Relaxed structures from a DFT study of the reaction P-O + H2S → P-SH + H-O of one molecule with one P-O bond in phosphosilicate glass with one P to eight Si (modelled as Si32P4O74)

They can include metastable forms, forms that only their symmetry keeps from distorting, and reference structures, such as a clean host or a free molecule. Many lattices were held, and may come from another functional. Learned potentials proposed many of the starting structures, and made any amorphous part.

A cell of the film with the gas or its products, at a minimum along the reaction's path (2 H, 74 O, 4 P, 1 S and 32 Si atoms), relaxed in r2SCAN+rVV10:
113
Lattice="11.4814 -0.0971 -0.2241 -0.0976 11.6864 0.1578 -0.2229 0.1594 11.5289" pbc="T T T"
Si 5.143 1.055 -0.086
O 10.259 3.367 0.021
Si 3.575 8.238 0.162
O 7.665 3.719 0.262
Si 11.218 2.192 0.512
Si 9.115 4.413 0.489
O 10.313 0.844 0.715
O 3.108 9.524 0.984
O 8.479 10.715 0.983
O 2.172 0.206 1.122
P 5.931 7.124 1.085
O 6.623 8.409 1.11
O 1.441 4.905 1.203
O 4.368 7.237 1.2
O 0.534 8.049 1.334
O 10.85 10.209 1.274
O 5.383 1.031 1.513
H 7.824 1.399 1.637
P 9.782 11.258 1.686
O 9.376 5.008 1.959
Si 2.635 10.601 2.08
O 0.423 2.745 2.154
P 1.447 3.947 2.294
O 6.37 6.223 2.259
Si 0.163 9.191 2.396
O 2.803 3.189 2.506
S 7.98 2.194 2.699
O 5.289 3.996 2.921
Si 5.062 0.464 2.997
O 1.474 9.931 2.973
O 3.823 11.012 3.062
O 9.669 11.446 3.128
H 8.827 1.327 3.288
O 10.755 8.54 3.354
Si 6.19 5.198 3.516
Si 4.04 3.203 3.574
Si 9.196 4.972 3.566
O 1.075 4.544 3.696
O 4.477 1.69 3.892
O 6.201 11.414 3.871
O 7.654 4.76 3.978
O 10.131 3.828 4.227
O 9.608 6.392 4.188
Si 10.612 7.559 4.619
O 5.449 5.812 4.818
Si 0.202 3.81 4.875
O 3.56 4.027 4.875
O 0.718 2.279 4.986
O 3.042 6.713 5.141
O 7.976 9.872 5.13
Si 6.978 11.131 5.237
O 0.524 7.025 5.309
Si 4.012 5.472 5.498
O 7.761 0.802 5.602
O 10.039 8.405 5.858
O 1.892 9.088 5.899
O 10.313 0.919 5.986
Si 1.905 7.472 6.016
Si 0.409 1.337 6.28
O 0.427 4.499 6.321
Si 8.625 8.997 6.33
O 1.155 11.663 6.316
O 5.97 10.724 6.447
Si 8.887 1.36 6.597
O 7.642 7.768 6.727
O 3.592 10.947 6.69
O 8.734 2.952 6.769
Si 2.047 10.414 6.789
O 3.956 5.228 7.096
O 4.609 8.644 7.088
P 4.798 10.086 7.205
O 0.74 2.252 7.606
O 8.314 5.341 7.649
O 2.04 6.965 7.563
O 8.898 9.93 7.61
Si 0.5 3.861 7.83
Si 7.717 6.798 8.014
O 8.801 0.722 8.091
Si 8.936 3.911 8.062
Si 2.87 5.722 8.22
O 1.763 10.015 8.328
O 10.547 4.009 8.356
O 11.054 11.212 8.543
O 1.76 4.567 8.574
Si 9.449 11.029 8.643
O 6.273 6.677 8.718
O 5.029 10.612 8.656
O 8.753 7.513 9.029
O 8.099 3.288 9.313
O 3.798 6.073 9.513
Si 0.882 10.7 9.491
O 5.728 4.339 9.803
Si 5.381 5.911 9.813
O 1.869 0.182 9.988
Si 5.261 10.153 10.196
O 9.196 10.655 10.169
O 10.98 7.125 10.343
Si 6.868 3.35 10.369
O 6.82 9.859 10.385
Si 9.375 7.226 10.479
O 4.354 8.854 10.507
O 0.488 9.632 10.621
O 6.136 1.936 10.663
O 8.853 5.804 10.983
O 3.468 1.894 11.133
O 2.099 7.623 11.058
O 4.776 11.366 11.12
Si 2.012 1.175 11.243
O 0.729 2.173 11.232
Si 8.212 9.876 11.185
O 5.865 6.444 11.301
Si 0.594 8.151 11.271
O 8.897 8.432 11.458

A cell of the film with the gas or its products, at a minimum along the reaction's path (2 H, 74 O, 4 P, 1 S and 32 Si atoms), relaxed in r2SCAN+rVV10:
113
Lattice="11.4814 -0.0971 -0.2241 -0.0976 11.6864 0.1578 -0.2229 0.1594 11.5289" pbc="T T T"
O 10.37 3.611 -0.077
O 9.135 8.561 0.001
Si 5.113 1.068 0.055
O 7.77 3.81 0.223
Si 11.202 2.35 0.465
Si 9.192 4.561 0.507
O 10.142 1.115 0.652
O 3.08 9.411 0.898
P 5.836 6.98 1.033
O 4.264 7.059 0.995
O 8.297 11.067 1.02
O 2.167 0.097 1.133
O 1.483 4.983 1.239
O 0.52 7.915 1.163
O 6.509 8.257 1.226
O 10.91 10.134 1.348
H 7.452 2.307 1.425
P 9.189 0.44 1.718
O 5.294 1.042 1.661
Si 2.597 10.434 2.039
O 0.354 2.858 2.143
O 9.427 4.903 2.054
O 6.175 5.952 2.148
H 10.679 10.746 2.106
P 1.424 4.014 2.317
Si 0.166 9.004 2.293
O 2.743 3.195 2.534
S 8.014 1.856 2.551
O 1.515 9.653 2.941
O 5.293 3.715 3.042
O 3.791 10.831 3.03
O 9.813 11.588 3.047
Si 4.909 0.361 3.08
O 10.789 8.216 3.218
Si 6.132 5.025 3.488
Si 3.931 3.076 3.646
O 1.032 4.598 3.722
Si 9.188 4.876 3.65
O 7.619 4.608 3.908
O 4.209 1.529 3.98
O 6.067 11.406 4.003
O 10.126 3.714 4.277
O 9.568 6.263 4.365
Si 10.584 7.489 4.622
O 5.407 5.7 4.77
Si 0.213 3.782 4.891
O 3.483 3.963 4.914
O 0.828 2.283 4.954
O 3.018 6.661 5.16
O 7.833 9.946 5.315
Si 6.934 11.275 5.336
O 7.859 0.95 5.407
O 0.483 7.034 5.448
Si 3.98 5.408 5.5
O 9.997 8.53 5.694
O 2.011 9.062 5.937
O 10.382 1.025 5.951
Si 1.912 7.452 6.053
Si 0.496 1.327 6.236
O 1.169 11.615 6.247
O 0.409 4.453 6.351
Si 8.628 9.017 6.373
Si 8.931 1.452 6.491
O 7.755 7.702 6.745
O 5.998 11.198 6.669
O 8.738 3.03 6.766
Si 2.087 10.412 6.797
O 3.608 11.008 6.765
O 3.952 5.181 7.101
O 4.967 8.875 7.113
P 4.901 10.318 7.32
O 0.878 2.201 7.574
O 2.091 6.957 7.6
O 9.002 9.863 7.698
Si 0.545 3.784 7.841
O 8.752 0.717 7.927
O 8.498 5.391 7.861
Si 8.995 3.882 8.125
Si 7.7 6.788 8.067
Si 2.876 5.679 8.233
O 1.732 10.057 8.33
O 10.607 3.843 8.41
O 11.052 11.329 8.538
O 1.771 4.532 8.59
O 6.193 6.496 8.552
Si 9.45 11.105 8.623
O 4.993 10.793 8.801
O 8.41 7.649 9.222
O 8.117 3.208 9.33
O 3.795 5.999 9.536
Si 0.876 10.796 9.482
O 5.731 4.247 9.813
Si 5.384 5.822 9.761
O 1.897 0.254 9.976
O 10.829 7.347 10.128
O 9.15 10.94 10.184
Si 5.257 10.221 10.304
Si 6.904 3.321 10.404
O 4.396 8.863 10.467
O 6.817 9.997 10.541
Si 9.266 7.472 10.556
O 0.466 9.75 10.619
O 2.038 7.668 10.798
O 6.167 1.947 10.872
Si 0.545 8.208 11.106
O 3.451 1.916 11.242
O 8.871 6.085 11.235
O 5.916 6.42 11.2
Si 2.007 1.153 11.306
O 0.73 2.166 11.285
Si 8.245 10.175 11.269
O 4.721 11.376 11.278
Si 3.31 8.323 11.541

A cell of the film after the reaction (2 H, 74 O, 4 P, 1 S and 32 Si atoms), relaxed in r2SCAN+rVV10:
113
Lattice="11.4814 -0.0971 -0.2241 -0.0976 11.6864 0.1578 -0.2229 0.1594 11.5289" pbc="T T T"
O 10.36 3.531 -0.047
Si 5.134 1.137 0.063
Si 3.508 8.229 0.093
O 7.794 3.888 0.189
Si 11.32 2.342 0.403
Si 9.234 4.572 0.474
O 10.444 0.961 0.585
O 2.188 0.223 0.931
O 8.514 11 0.894
P 5.846 7.009 1.04
O 4.274 7.088 0.996
O 3.027 9.413 1.055
O 1.417 5.079 1.215
O 0.362 8.044 1.153
O 6.509 8.291 1.228
P 9.398 0.356 1.606
O 5.167 1.105 1.679
O 9.419 4.985 2.013
Si 2.408 10.586 1.968
S 8.108 1.855 2.13
O 0.495 2.84 2.071
O 6.158 5.984 2.167
P 1.452 4.088 2.274
O 9.978 9.065 2.412
O 2.839 3.393 2.478
Si 0.051 8.801 2.54
O 1.06 10.073 2.665
H 9.796 9.923 2.867
O 9.892 11.511 2.999
Si 4.746 0.419 3.086
O 3.526 10.968 3.069
O 5.362 3.734 3.155
H 8.294 1.542 3.428
Si 6.141 5.098 3.536
Si 9.228 4.884 3.611
Si 3.937 3.161 3.667
O 1.001 4.596 3.689
O 0.337 7.794 3.775
O 7.653 4.742 3.95
O 4.111 1.604 4.004
O 5.923 11.454 3.989
O 10.093 3.615 4.154
O 9.798 6.177 4.363
Si 0.179 3.722 4.809
O 5.336 5.791 4.772
Si 10.801 7.369 4.762
O 0.836 2.243 4.883
O 3.448 4.011 4.942
O 7.871 0.944 5.266
O 2.845 6.622 5.282
O 9.906 8.607 5.28
O 7.686 9.94 5.268
Si 6.845 11.304 5.29
Si 3.931 5.449 5.542
O 10.386 1.025 5.891
O 2.027 9.054 5.964
Si 0.504 1.322 6.19
O 0.323 7.07 6.189
Si 8.626 8.98 6.177
O 1.165 11.602 6.237
O 0.34 4.403 6.264
Si 1.885 7.471 6.293
Si 8.919 1.416 6.409
O 7.829 7.635 6.63
O 8.716 2.978 6.74
O 5.973 11.342 6.67
Si 2.086 10.414 6.807
O 3.6 11.023 6.777
O 3.996 5.199 7.141
O 5.091 8.969 7.11
P 4.924 10.4 7.331
O 0.883 2.212 7.518
O 9.142 9.787 7.486
O 8.701 0.6 7.79
Si 0.533 3.796 7.77
O 8.425 5.326 7.82
O 2.308 7.085 7.812
Si 7.705 6.77 7.99
Si 8.985 3.841 8.095
Si 2.941 5.679 8.304
O 1.717 10.049 8.337
O 10.601 3.848 8.353
O 1.755 4.572 8.504
Si 9.467 11.023 8.468
O 11.055 11.351 8.484
O 6.2 6.557 8.55
O 4.973 10.867 8.816
O 8.473 7.623 9.111
O 8.171 3.139 9.328
Si 0.891 10.873 9.453
O 3.84 5.914 9.632
O 1.938 0.383 9.805
O 5.831 4.263 9.761
Si 5.446 5.827 9.774
O 10.895 7.522 10.02
O 9.129 10.801 10.008
Si 5.218 10.281 10.32
Si 6.963 3.323 10.406
Si 9.333 7.465 10.445
O 4.32 8.957 10.516
O 6.771 10.006 10.529
O 0.523 9.933 10.707
O 6.221 1.963 10.901
O 2.005 7.755 10.883
Si 2.078 1.292 11.127
O 3.529 2.025 11.112
O 0.82 2.325 11.125
O 9.06 6.042 11.105
Si 0.528 8.357 11.135
O 5.957 6.442 11.215
Si 8.242 10.111 11.153
O 4.718 11.435 11.311
O 8.897 8.67 11.43

A cell of the film with the gas or its products, at a minimum along the reaction's path (2 H, 74 O, 4 P, 1 S and 32 Si atoms), relaxed in r2SCAN+rVV10:
113
Lattice="12.1253 0.0608 -0.2685 0.059 11.2453 0.1404 -0.2671 0.1407 11.6367" pbc="T T T"
O 2.421 4.04 0.018
Si 11.025 7.282 0.034
O 11.141 3.547 0.202
Si 6.473 8.021 0.285
O 5.065 8.805 0.323
Si 9.092 9.676 0.281
O 7.11 2.132 0.497
O 5.427 0.123 0.619
O 7.672 9.021 0.698
Si 3.48 3.118 0.795
Si 4.421 10.162 0.893
O 0.947 0.105 1.282
O 6.31 6.779 1.299
O 11.144 7.163 1.642
O 9.737 10.324 1.597
O 2.722 1.986 1.655
O 4.323 4.052 1.802
Si 7.63 2.384 2.024
O 8.499 3.746 2.228
Si 1.548 1.143 2.375
O 1.796 6.319 2.434
O 4.083 9.967 2.45
O 8.563 1.193 2.563
O 0.355 2.058 2.945
O 6.281 2.616 2.922
Si 5.963 6.778 2.886
Si 9.21 10.952 2.991
Si 5.243 3.847 3.1
O 9.629 5.896 3.1
P 10.661 7.046 3.104
O 4.557 7.511 3.29
O 5.996 5.252 3.384
Si 9.27 4.354 3.51
O 2.207 0.399 3.631
O 7.15 7.602 3.603
O 7.948 10.155 3.575
P 1.265 5.863 3.698
O 10.187 8.264 3.73
O 10.668 3.623 3.784
O 11.96 6.487 3.832
Si 4.292 9.056 3.766
O 1.111 4.338 3.895
O 10.448 10.979 4.016
Si 0.062 3.09 4.129
O 4.303 3.548 4.381
Si 7.176 9.023 4.382
O 5.631 9.511 4.566
O 3.002 9.315 4.718
O 8.367 4.269 4.839
O 2.136 6.351 4.94
Si 2.204 10.698 5.066
O 0.666 10.392 5.449
Si 11.196 10.665 5.405
O 0.361 2.474 5.585
O 7.869 8.772 5.799
Si 4.591 3.849 5.938
O 2.897 0.233 6.125
H 11.043 7.076 6.119
O 10.82 0.742 6.155
O 6.144 4.08 6.219
Si 7.676 4.607 6.263
O 3.893 5.295 6.347
O 10.682 9.418 6.3
P 2.407 5.754 6.388
H 11.964 5.372 6.524
Si 11.734 1.97 6.634
O 7.733 6.192 6.551
S 10.729 5.898 6.679
O 3.91 2.658 6.756
O 1.477 4.698 6.765
Si 7.801 7.735 7.021
Si 3.759 1.1 7.163
O 5.232 0.485 7.349
O 2.399 7.03 7.277
O 10.822 3.066 7.387
O 8.312 3.755 7.48
O 6.433 8.022 7.798
Si 10.318 9.141 7.851
O 0.659 1.343 7.975
O 9.066 8.119 7.957
Si 9.526 3.167 8.344
O 7.57 11.098 8.434
O 3.096 1.061 8.645
O 11.566 8.495 8.633
O 10.07 10.539 8.616
Si 2.721 7.205 8.898
Si 6.028 11.291 8.853
O 9.196 1.746 9.023
O 4.267 7.495 9.04
Si 8.851 0.178 9.128
Si 1.72 1.765 9.105
O 1.862 3.359 9.177
Si 5.646 8.291 9.151
O 5.413 9.883 9.37
O 1.918 8.441 9.517
O 9.809 4.208 9.562
O 2.329 5.853 9.64
O 5.891 1.171 9.881
Si 0.445 8.675 10.126
Si 1.585 4.556 10.204
O -0.011 4.881 10.265
O 6.465 7.669 10.406
O 1.284 1.287 10.576
P 10.763 4.613 10.721
O 0.367 10.139 10.789
O 8.666 10.975 10.805
O 10.173 6.024 11.091
O 0.089 7.619 11.31
O 9.762 8.631 11.313
Si 5.552 1.583 11.408
O 4.264 2.576 11.395
Si 1.314 11.172 11.583
O 2.814 10.592 11.69

A cell of the film with the gas or its products, at a minimum along the reaction's path (2 H, 74 O, 4 P, 1 S and 32 Si atoms), relaxed in r2SCAN+rVV10:
113
Lattice="12.1253 0.0608 -0.2685 0.059 11.2453 0.1404 -0.2671 0.1407 11.6367" pbc="T T T"
O 2.405 4.044 0.035
Si 11.041 7.27 0.028
O 11.135 3.617 0.168
Si 6.484 8.038 0.276
O 5.078 8.827 0.309
Si 9.097 9.696 0.298
O 7.127 2.151 0.501
O 5.439 0.146 0.589
O 7.682 9.03 0.715
Si 3.49 3.135 0.796
Si 4.437 10.185 0.884
O 0.949 0.133 1.27
O 6.306 6.782 1.273
O 11.13 6.945 1.608
O 9.714 10.411 1.588
O 2.754 1.986 1.652
O 4.314 4.086 1.804
Si 7.627 2.414 2.033
O 8.494 3.78 2.237
Si 1.56 1.163 2.365
O 4.13 9.999 2.449
O 1.786 6.411 2.489
O 8.552 1.236 2.607
O 0.374 2.104 2.912
O 6.268 2.644 2.915
Si 5.969 6.795 2.862
Si 9.208 10.992 3.007
Si 5.236 3.877 3.101
P 10.645 7.038 3.075
O 9.573 5.937 3.216
O 4.565 7.528 3.268
O 6.003 5.274 3.381
Si 9.256 4.365 3.537
O 10.214 8.34 3.54
O 2.2 0.416 3.627
O 7.16 7.628 3.558
O 7.956 10.182 3.6
P 1.246 5.912 3.733
O 10.675 3.659 3.774
Si 4.312 9.069 3.757
O 1.11 4.38 3.89
O 11.922 6.502 3.866
O 10.456 11.015 4.02
Si 0.07 3.121 4.106
O 4.294 3.581 4.38
Si 7.19 9.025 4.377
O 5.644 9.502 4.582
O 3.011 9.322 4.693
O 8.354 4.229 4.862
O 2.095 6.378 4.993
Si 2.211 10.699 5.052
O 0.677 10.386 5.435
Si 11.211 10.671 5.4
O 0.379 2.486 5.551
O 7.9 8.721 5.776
Si 4.565 3.858 5.944
O 2.912 0.216 6.119
O 10.865 0.742 6.165
O 6.118 4.085 6.239
Si 7.661 4.574 6.283
O 10.681 9.424 6.277
O 3.853 5.289 6.369
P 2.372 5.765 6.431
H 11.897 5.394 6.539
S 10.766 6.132 6.49
Si 11.765 1.989 6.611
O 7.744 6.154 6.598
O 3.881 2.653 6.739
O 1.434 4.718 6.819
Si 7.818 7.713 7.018
Si 3.768 1.094 7.152
O 5.256 0.512 7.331
O 10.828 3.074 7.342
O 2.395 7.041 7.316
O 8.294 3.693 7.483
H 10.462 5.872 7.767
O 6.452 8.038 7.785
Si 10.347 9.106 7.822
O 0.706 1.404 7.955
O 9.084 8.091 7.956
Si 9.546 3.135 8.313
O 7.598 11.145 8.404
O 3.122 1.043 8.643
O 11.582 8.473 8.644
O 10.085 10.5 8.6
Si 6.059 11.331 8.836
Si 2.744 7.23 8.925
O 9.274 1.723 9.031
O 4.288 7.54 9.038
Si 8.886 0.161 9.11
Si 1.764 1.784 9.1
Si 5.674 8.324 9.141
O 1.957 3.373 9.189
O 5.458 9.918 9.357
O 9.834 4.22 9.495
O 1.936 8.462 9.546
O 2.376 5.876 9.68
O 5.917 1.212 9.866
Si 0.455 8.689 10.138
Si 1.623 4.567 10.202
O 0.018 4.874 10.197
O 6.492 7.7 10.395
O 1.301 1.304 10.562
P 10.779 4.644 10.655
O 0.369 10.162 10.78
O 8.668 10.948 10.778
O 10.192 6.074 10.944
O 0.113 7.644 11.338
Si 5.57 1.614 11.396
O 4.285 2.613 11.393
O 9.793 8.646 11.39
Si 1.321 11.192 11.575
O 2.818 10.605 11.698

A cell of the film with the gas or its products, at a minimum along the reaction's path (2 H, 74 O, 4 P, 1 S and 32 Si atoms), relaxed in r2SCAN+rVV10:
113
Lattice="12.1253 0.0608 -0.2685 0.059 11.2453 0.1404 -0.2671 0.1407 11.6367" pbc="T T T"
Si 10.81 7.4 -0.071
O 11.293 3.764 0.01
O 2.463 4.062 0.138
O 3.092 10.503 0.075
Si 8.989 9.729 0.181
Si 6.393 7.967 0.271
O 5.002 8.787 0.283
O 7.103 2.117 0.572
O 7.588 9.018 0.569
O 5.44 0.085 0.71
Si 3.488 3.09 0.899
Si 4.407 10.137 0.923
O 0.933 0.056 1.283
O 6.277 6.781 1.353
O 10.443 7.131 1.449
O 9.651 10.23 1.571
O 2.716 1.945 1.731
O 4.353 3.993 1.911
Si 7.641 2.344 2.097
H 10.398 7.844 2.12
Si 1.526 1.078 2.392
O 8.529 3.695 2.372
O 4.073 9.879 2.473
O 8.579 1.132 2.583
O 2.083 6.177 2.586
O 0.314 1.999 2.914
Si 5.991 6.735 2.945
O 6.306 2.562 3.019
Si 9.217 10.886 2.994
Si 5.281 3.807 3.2
O 6.066 5.205 3.443
O 4.589 7.447 3.387
O 11.982 6.36 3.467
O 7.181 7.569 3.643
O 2.144 0.313 3.656
Si 9.245 4.176 3.737
P 1.327 5.749 3.737
O 9.546 5.79 3.71
O 7.992 10.094 3.654
Si 4.307 8.998 3.806
O 10.692 3.508 3.912
O 1.155 4.226 3.942
O 10.335 8.165 3.875
O 10.479 10.902 4.001
Si 0.096 2.991 4.147
P 10.639 6.77 4.208
Si 7.182 8.975 4.443
O 4.344 3.532 4.483
O 5.645 9.49 4.593
O 3.022 9.25 4.759
O 8.325 3.898 5.037
O 1.939 6.277 5.115
Si 2.18 10.606 5.089
Si 11.204 10.578 5.411
O 0.659 10.213 5.459
O 0.482 2.318 5.556
O 7.842 8.683 5.872
Si 4.528 3.807 6.057
O 2.833 0.162 6.16
O 10.921 0.653 6.174
S 10.933 6.248 6.159
H 11.913 7.16 6.309
O 10.622 9.393 6.345
O 6.059 4.128 6.406
Si 7.635 4.467 6.395
O 3.723 5.186 6.47
P 2.229 5.631 6.545
O 7.939 6.054 6.482
Si 11.733 1.973 6.587
O 3.9 2.553 6.817
O 1.289 4.599 6.943
O 10.642 3.082 7.01
Si 7.877 7.576 7.037
Si 3.689 1.002 7.226
O 2.241 6.92 7.425
O 5.134 0.337 7.454
O 8.228 3.707 7.694
O 6.497 7.664 7.838
Si 10.285 9.123 7.904
O 9.086 8.036 8.009
O 0.516 1.591 8.131
O 7.58 0.303 8.231
Si 9.64 3.191 8.269
O 2.957 0.995 8.668
O 11.564 8.492 8.663
O 9.989 10.511 8.658
O 4.209 7.87 8.839
Si 6.127 11.335 8.881
Si 2.773 7.226 8.967
Si 8.912 0.323 9.146
O 9.525 1.816 9.102
Si 5.739 8.221 9.12
Si 1.696 1.858 9.183
O 10.223 4.332 9.249
O 2.043 3.418 9.287
O 5.928 9.808 9.371
O 1.864 8.316 9.685
O 2.764 5.845 9.781
O 5.815 1.135 9.955
O 0.261 5.188 10.224
Si 0.401 8.707 10.199
Si 1.808 4.648 10.287
O 6.294 7.461 10.438
P 10.971 4.822 10.518
O 1.288 1.389 10.666
O 10.215 6.171 10.743
O 0.409 10.244 10.678
O 8.572 11.131 10.805
O 9.645 8.787 11.034
Si 5.541 1.551 11.491
O 4.259 2.544 11.49
O -0.038 7.824 11.482
Si 1.323 11.218 11.575

A cell of the film after the reaction (2 H, 74 O, 4 P, 1 S and 32 Si atoms), relaxed in r2SCAN+rVV10:
113
Lattice="12.1253 0.0608 -0.2685 0.059 11.2453 0.1404 -0.2671 0.1407 11.6367" pbc="T T T"
O 2.445 4.052 -0.004
Si 11.068 7.342 0.035
O 11.197 3.48 0.082
O 3.108 10.421 0.072
Si 9.092 9.638 0.24
Si 6.48 7.951 0.288
O 5.078 8.751 0.355
O 7.081 2.169 0.519
O 5.467 0.09 0.592
O 7.683 8.96 0.656
Si 3.457 3.113 0.814
Si 4.459 10.132 0.897
O 0.975 0.056 1.307
O 6.333 6.71 1.304
O 11.201 7.384 1.616
O 9.714 10.217 1.612
O 2.686 1.997 1.687
O 4.303 4.028 1.835
Si 7.602 2.364 2.053
H 10.721 8.003 2.196
O 8.509 3.697 2.333
Si 1.552 1.103 2.405
O 1.82 6.138 2.429
O 8.503 1.121 2.526
O 4.145 9.972 2.466
Si 5.962 6.725 2.882
O 0.345 1.992 2.993
O 6.254 2.588 2.961
Si 9.159 10.892 2.979
Si 5.213 3.82 3.14
O 4.555 7.476 3.239
O 5.981 5.213 3.418
O 9.934 5.649 3.418
O 7.147 7.534 3.616
O 7.909 10.09 3.583
O 2.224 0.367 3.666
Si 9.273 4.168 3.677
P 1.269 5.815 3.721
Si 4.291 9.005 3.752
O 0.807 4.361 3.946
O 10.533 3.22 4.006
O 10.088 8.075 3.96
O 10.394 10.925 4.007
Si -0.003 2.965 4.209
O 0.062 6.686 4.228
P 10.629 6.755 4.286
O 4.264 3.551 4.424
Si 7.16 8.949 4.404
O 5.609 9.416 4.612
O 2.959 9.225 4.656
O 8.278 4.187 4.942
O 2.323 6.122 4.896
Si 2.166 10.598 5.051
O 0.615 10.314 5.392
Si 11.16 10.646 5.394
O 0.477 2.423 5.654
O 7.875 8.687 5.807
Si 4.519 3.724 6.005
O 10.843 0.745 6.127
S 10.605 6.149 6.237
O 6.056 4.021 6.329
H 11.878 5.567 6.255
O 10.604 9.446 6.311
O 2.903 11.276 6.321
Si 7.59 4.544 6.362
P 2.335 5.713 6.422
O 3.72 5.046 6.587
O 7.664 6.133 6.649
Si 11.74 1.96 6.664
O 3.866 2.453 6.703
O 1.179 4.888 6.798
Si 7.789 7.697 7.064
Si 3.712 0.925 7.187
O 2.442 7.041 7.221
O 10.796 3.093 7.324
O 5.189 0.331 7.394
O 8.264 3.7 7.561
O 6.43 8.062 7.814
Si 10.291 9.138 7.86
O 9.051 8.096 7.999
O 0.585 1.34 8.08
Si 9.557 3.185 8.36
O 7.603 11.229 8.438
O 11.577 8.499 8.58
O 3.044 0.965 8.664
O 10.06 10.527 8.651
Si 2.739 7.227 8.852
Si 6.063 11.298 8.896
O 4.266 7.573 9.015
Si 1.717 1.747 9.147
O 9.316 1.772 9.097
Si 8.886 0.22 9.165
O 1.917 3.343 9.161
Si 5.673 8.294 9.188
O 1.919 8.458 9.448
O 9.863 4.316 9.491
O 5.559 9.882 9.502
O 2.389 5.851 9.581
O 5.873 1.221 9.877
Si 0.455 8.692 10.076
Si 1.635 4.565 10.171
O 0.045 4.916 10.213
O 6.441 7.568 10.414
O 1.33 1.306 10.643
P 10.823 4.64 10.686
O 0.404 10.159 10.748
O 8.647 11.002 10.832
O 10.264 6.023 11.152
O 0.118 7.625 11.236
O 9.771 8.649 11.191
Si 5.545 1.587 11.419
O 4.237 2.546 11.429
Si 1.344 11.155 11.599

A cell of the film with the gas or its products, at a minimum along the reaction's path (2 H, 74 O, 4 P, 1 S and 32 Si atoms), relaxed in r2SCAN+rVV10:
113
Lattice="12.1253 0.0608 -0.2685 0.059 11.2453 0.1404 -0.2671 0.1407 11.6367" pbc="T T T"
O 2.407 3.883 0.006
O 11.131 3.442 0.074
Si 11.009 7.176 0.139
O 5.154 8.932 0.331
Si 9.21 9.707 0.326
O 3.041 10.388 0.292
Si 6.544 8.124 0.402
O 7.15 2.012 0.554
S 3.573 6.677 0.629
O 7.7 9.225 0.593
Si 3.485 2.982 0.793
O 5.344 0.188 0.875
H 2.62 5.882 1.115
Si 4.427 10.157 1.07
O 0.82 0.095 1.318
H 3.039 7.727 1.257
O 2.729 1.817 1.604
O 6.526 7.067 1.6
O 10.99 6.895 1.74
O 9.781 10.262 1.711
O 4.247 3.89 1.883
Si 7.615 2.234 2.103
O 8.536 3.562 2.284
Si 1.519 1.092 2.39
O 4.179 9.811 2.611
O 8.485 1.023 2.697
O 1.487 6.558 2.693
O 0.425 2.116 2.969
O 6.256 2.527 2.967
Si 5.23 3.769 3.145
Si 6.015 6.752 3.098
Si 9.201 10.804 3.117
P 10.466 6.921 3.198
O 6.028 5.162 3.305
O 9.426 5.783 3.273
O 2.182 0.304 3.614
Si 9.224 4.192 3.592
O 4.593 7.415 3.575
O 9.995 8.195 3.695
O 7.965 9.977 3.732
O 10.682 3.585 3.881
P 1.058 5.943 3.928
O 1.079 4.396 3.996
O 7.135 7.422 4.049
Si 4.344 8.978 3.982
O 11.692 6.377 4.068
O 10.47 10.866 4.103
Si 0.094 3.089 4.192
O 4.347 3.554 4.484
Si 7.203 8.922 4.657
O 5.665 9.457 4.798
O 8.302 4.002 4.901
O 3.024 9.293 4.864
O 1.925 6.431 5.144
Si 2.248 10.704 5.121
Si 11.243 10.627 5.49
O 0.439 2.406 5.607
O 0.723 10.444 5.564
Si 4.554 3.898 6.046
O 3.015 0.305 6.081
O 7.889 8.746 6.098
O 10.803 0.721 6.187
O 6.073 4.365 6.324
Si 7.687 4.521 6.309
O 10.818 9.329 6.357
O 3.604 5.17 6.462
O 8.175 6.049 6.502
Si 11.735 1.954 6.637
P 2.168 5.776 6.582
O 4.092 2.619 6.888
O 1.094 4.876 6.969
Si 8.038 7.526 7.146
Si 3.862 1.053 7.221
O 10.803 3.123 7.245
O 2.372 7.059 7.433
O 5.299 0.374 7.463
O 8.232 3.587 7.519
Si 10.504 9.013 7.909
O 0.589 1.286 8.025
O 6.714 7.479 8.044
O 9.333 7.904 8.029
Si 9.571 3.13 8.287
O 7.712 11.128 8.531
O 3.081 0.944 8.638
O 10.187 10.407 8.649
O 11.752 8.377 8.701
Si 6.153 11.134 8.919
O 9.445 1.694 8.998
Si 2.816 7.115 9.034
O 4.377 7.365 9.046
Si 1.71 1.642 9.116
O 1.868 3.232 9.167
Si 5.817 8.021 9.244
O 5.693 9.632 9.276
Si 9.105 11.389 9.299
O 9.853 4.243 9.441
O 2.435 5.673 9.596
O 2.042 8.318 9.755
O 5.883 0.896 10.036
Si 1.612 4.441 10.177
O 0.036 4.862 10.243
Si 0.536 8.545 10.274
O 1.314 1.161 10.594
P 10.785 4.571 10.646
O 6.474 7.505 10.63
O 0.394 10.024 10.891
O 8.966 11.023 10.865
O 10.19 5.964 11.066
O 4.321 2.535 11.389
O 9.792 8.563 11.434
Si 5.563 1.487 11.501
O 0.096 7.529 11.471
Si 1.289 11.102 11.677
